* BaInSiH (space group R3m, #160): r²SCAN+rVV10 theoretical electronic band gap 0.00 eV
* La3AsS3 (space group R3c): r²SCAN+rVV10 net spin moment 0.00 μB per atom
* Ra2RuH6 (space group P-3m1), (0001) surface: r²SCAN+rVV10 surface energy per unit area 0.28 J m-2
* Mo3N2S6 (space group Amm2): r²SCAN high-frequency dielectric constant ε_∞ (r2SCAN) 7.35